Calculated properties

reaction Ru(EtCp)* → Ru* + (EtCp)* on Ru(10-15) / RPBE//rev-vdW-DF2 (remark: this method puts whole depositions too far uphill) / reaction energy E_rxn, non-interacting separate adsorbates 0.38 eV
polar orthorhombic (Pca21) HfO2 with La on 6.25% of the cation sites, compensating vacancies on 1.56% of the O sites and uncompensated vacancies on 3.12% of the O sites, stress-free, one quasi-random Hf30La2O61 cell, single domain, axis 1 the long one and 3 along the polarization as counted from fluorite / r²SCAN (remark: not checked against measurements) / d33 piezoelectric coefficient -2.5 pm/V / d31 piezoelectric coefficient -3.6 pm/V / d32 piezoelectric coefficient -1.9 pm/V / d15 piezoelectric coefficient -3.5 pm/V / d24 piezoelectric coefficient 6.4 pm/V / clamped-film piezoelectric coefficient d33,f along c -4.11 pm/V